Computed values

Q: What does r2SCAN give for the Nb-Ir-In compound NbIrIn in P-62m, #189?
A: The N(E$_{F}$) is 0.40 per eV per atom.

Task: estimate the r2SCAN result for the Ru-Rh-Ir-Ga compound RuRh$_{2}$IrGa$_{4}$ in R-3m, #166.
Answer: N(E$_{F}$) 0.18 per eV per atom